DFT results

Crystal & Symmetry & System & Theory & Workfunction [eV] & experiment \\
\hline
TiNbC2 & C2/m & (31-1) surface & DFT-r2SCAN & 3.70 & - \\
ScMnPt2 & Pmmm & (110) surface & DFT-r2SCAN & 4.20 & - \\
tetragonal HfTi4N4 (hafnium titanium nitride) & I4/m & (310) face & DFT-r2SCAN & 3.02 & - \\
YScAl & Cmcm & (001) surface & DFT-r2SCAN & 3.44 & - \\
hexagonal SrAuP (strontium gold phosphide) & P6_3/mmc & (10-12) face & DFT-r2SCAN & 3.07 & - \\
LaCu5Sn & Pnma & (110) surface & DFT-r2SCAN & 3.73 & - \\
Fe3InGe2 & P6/mmm & (30-31) surface & DFT-r2SCAN & 4.37 & - \\
tetragonal Hf3Si2 (hafnium silicide) & P4/mbm & (100) face & DFT-r2SCAN & 3.75 & - \\
hexagonal intermetallic Zr2VRe3 & P6_3/mmc & (10-10) face & DFT-r2SCAN & 3.84 & - \\
L21 Ni2HfAl & - & (110) face, spin polarisation off & DFT-r2SCAN & 4.10 & - \\
KSrBi2 & C2/m & (201) surface & DFT-r2SCAN & 2.78 & - \\
MnP-type nickel monosilicide & Pnma & (012) face, spin polarisation off & DFT-r2SCAN & 4.67 & NiSi (Pnma): work function = 4.82 eV \\
Mg2Si & Pnma & (100) surface & DFT-r2SCAN & 3.11 & - \\
tetragonal intermetallic Nb2W3 & I4/mmm & (103) face & DFT-r2SCAN & 4.33 & - \\
orthorhombic Ba3Pt4As4 (barium platinum arsenide) & Immm & (114) face & DFT-r2SCAN & 3.47 & - \\
tetragonal CaPt3P (calcium platinum phosphide) & P4/nmm & (201) face & DFT-r2SCAN & 4.53 & - \\